First-principles data

Q: What does r2SCAN give for CuI (F-43m) (in shear on (111) along [11-2], other stresses relaxed)?
A: The shortest Cu-I distance (among the unstrained crystal's neighbours, at the highest stress) is 2.59 Å and the longest Cu-I distance (among the unstrained crystal's neighbours, at the highest stress) is 2.77 Å.